First-principles data

compound & system & theory & remark & energy with respect to the bulk monoclinic (P21/c) phase and isolated H$_{2}$O at 0 K [meV per cation] \\
\hline
t-HfO$_{2}$ (100) slab in vacuum (P42/nmc, 8 cation layers) & indexing cell 3.6 Å × 3.6 Å × 5.2 Å, H$_{2}$O uptake of 5 per 37 Å² per side & LDA on r2SCAN+rVV10 geometries & not checked against measurements; it may have no barrier to the lower form; only metastable & -291.8 \\
vacuum-separated Hf$_{0.5}$Zr$_{0.5}$O$_{2}$ (100) slab containing 6 cation layers and constructed from the monoclinic structure (space group P21/c) & hafnium and zirconium occupying alternate planes, 1 H$_{2}$O added to each face of the 27 Å² cell & one-shot HSE06 on r2SCAN+rVV10 orbitals and geometries & not checked against measurements & 210.1 \\
vacuum-separated ZrO$_{2}$ (110) slab containing 8 cation layers and constructed from the monoclinic structure (space group P21/c) & 39 Å² surface cell, 1 H$_{2}$O added to each of the top and bottom faces & r2SCAN on r2SCAN+rVV10 geometries & not checked against measurements & 224.3 \\